With r²SCAN, we obtain for RbNa5H6 (P-62m) (remark: doubtful: the cell and its end members may not have kept one structure) an energy of mixing from NaH and RbH in the P63/mmc structure of 42.07 meV/atom.